Simulation summary

According to rev-vdW-DF2, the band of the symmetric Si-Cl stretch of Cl bonded to Si (mixed with the Si-Si stretch of SiH bonded to two Cl and Si; one mode per cell) at the reacting site after the step SiH2Cl2(g) → SiHCl2* + H* (at two neighbouring top atoms (bare Si and bare Si)) on otherwise H-covered Si(111) (1.2 nm² cell) (remark: not checked against measurements; the product may have lower forms) has an infrared intensity (per cell, field normal to the surface) of 19 km/mol. According to PBEsol, the band of the antisymmetric N-C stretch of CH3 bonded to N (mixed with the rock of CH3 bonded to N; one mode per cell) at the reacting site before the step O-H* + O-Hf(C5H5)(NMe2)2* → (O)2Hf(C5H5)(NMe2)* + HNMe2 (earlier: HfCp(NMe2)3 binds at O-H and loses NMe2 as HNMe2) on amorphous SiO2 with 4.1 OH per nm² (1.5 nm² cell) (remark: not checked against measurements; one small patch, and a learned potential made the glass; rough, from few k-points) has an infrared intensity (per cell, summed over both in-plane directions) of 19 km/mol. According to PBEsol, the band of the bend of OH bonded to two Hf (the 5th highest in wavenumber of 5 such; one mode per cell) on amorphous HfO₂ surface with 6.7 OH groups per nm² (1.2 nm² cell) (remark: not checked against measurements; one small patch, and a learned potential made the glass) has an infrared intensity (per cell, field normal to the surface) of 62 km/mol. At the r2SCAN+rVV10 level, the band of the N-H stretch of NH bonded to two Si (the higher in wavenumber of 2 such; one mode per cell) at the reacting site after the step N-H* + Hf(OMe)4 → N-Hf(OMe)3* + MeOH on β-Si₃N₄(0001) surface terminated with 6.0 NH₂ and 6.0 NH per nm² (1.5 nm² cell) (remark: not checked against measurements; the product may have lower forms) shows an infrared intensity (per cell, field normal to the surface) of 2.5 km/mol. At the PBEsol level, the band of the Mo-F stretch of F bonded to Mo (mixed with the bend of OH bonded to two Al; the higher in wavenumber of 2 such; one mode per cell) at the reacting site after the step O-H* + MoF6 → O-MoF5* + HF on hydroxylated α-Al₂O₃(0001) slab bearing 15.3 bridging OH per square nanometer of surface (1.4 nm² cell) (remark: not checked against measurements; the product may have lower forms) shows an infrared intensity (per cell, field normal to the surface) of 74 km/mol. At the r2SCAN+rVV10 level, the band of the O-H stretch of hydrogen-bonded OH bonded to Al (one mode per cell) on AlN(0001) with a full mixed monolayer on the first-layer Al atoms (75% OH, 25% H₂O) (1.0 nm² cell) (remark: not checked against measurements; the slab has an unscreened polarization field; noisy force constants) shows an infrared intensity (per cell, field normal to the surface) of 7.3 km/mol. At the r2SCAN+rVV10 level, the band of the bend of GeH bonded to three Ge (the lower in wavenumber of 2 such; one mode per cell) at the reacting site after the step GeH3* → GeH* + H2(g) (at two bonded surface atoms (Ge-GeH3 and Ge-H)) on otherwise H-terminated Ge(110) (1.4 nm² cell) (remark: not checked against measurements; this method's intensities are noisy on Si and Ge, and weak ones by twofold or more; the product may have lower forms) shows an infrared intensity (per cell, field normal to the surface) of 2.2 km/mol.